Simulation summary

* the reaction SiOH* → OH* + Si* on Ru(10-15): harmonic transition-state theory on optB88-vdW//rev-vdW-DF2 (remark: the same calculation in rev-vdW-DF2 missed its lab check on barriers) base-10 logarithm of the forward reaction rate constant in s⁻¹ at 200 °C 2.5, base-10 logarithm of the forward reaction rate constant in s⁻¹ at 300 °C 4.3, base-10 logarithm of the forward reaction rate constant in s⁻¹ at 400 °C 5.5, base-10 logarithm of the per-site reverse rate constant in s⁻¹ at 300 °C and unit coverages 4.6
* BH2Br* → BHBr* + H* on Mo(110): harmonic transition-state theory on RPBE//rev-vdW-DF2 base-10 logarithm of the forward reaction rate constant in s⁻¹ at 200 °C 8.9, base-10 logarithm of the forward reaction rate constant in s⁻¹ at 300 °C 9.7, base-10 logarithm of the forward reaction rate constant in s⁻¹ at 400 °C 10.3, base-10 logarithm of the per-site reverse rate constant in s⁻¹ at 300 °C and unit coverages 8.1, log10 of the reactive sticking coefficient at 300 °C 0.0
* the reaction Rh(MeCp)(chd)* + O* → Rh(cyclo[CH2CHCHCHCHCH])(MeCp)* + OH* on Rh(211), chd: 1,3-cyclohexadiene: harmonic transition-state theory on optB88-vdW//rev-vdW-DF2 (remark: the same calculation in rev-vdW-DF2 missed its lab check on barriers) base-10 logarithm of the per-site forward rate constant in s⁻¹ at 200 °C and unit coverages 2.4, base-10 logarithm of the per-site forward rate constant in s⁻¹ at 300 °C and unit coverages 4.3, base-10 logarithm of the per-site forward rate constant in s⁻¹ at 400 °C and unit coverages 5.7
* the reaction BF2* → BF* + F* on Ir(111): harmonic transition-state theory on rev-vdW-DF2 (remark: this method missed its lab check on barriers) base-10 logarithm of the forward reaction rate constant in s⁻¹ at 200 °C 2.3, base-10 logarithm of the forward reaction rate constant in s⁻¹ at 300 °C 4.0, base-10 logarithm of the forward reaction rate constant in s⁻¹ at 400 °C 5.3, base-10 logarithm of the per-site reverse rate constant in s⁻¹ at 300 °C and unit coverages 10.1